First-principles data

tetragonal ThSbTe (space group P4/nmm), (100) surface, 8.8 Å thick film by DFT (r2SCAN) → E_surf 0.68 J m⁻²
orthorhombic GaIn₂As₂Sb (space group Imm2), (100) surface, 6.5 Å thick film by vdW-DF2 → E_vac − E_CBM 4.48 eV